First-principles data

cubic La4As3 (110) (I-43d), As termination above LaAs by r2SCAN+rVV10 -> workfunction 3.32 eV
tetragonal Au2Mn (101) (I4/mmm), Mn termination above Au by r²SCAN -> workfunction 3.64 eV
monoclinic CuBaN (110) (C2/c), CuBaN termination above Cu by r²SCAN -> workfunction 2.21 eV
monoclinic Ti8S3 (001) (C2/m), 2 Ti (out of Ti2S) termination above S by r²SCAN -> workfunction 3.65 eV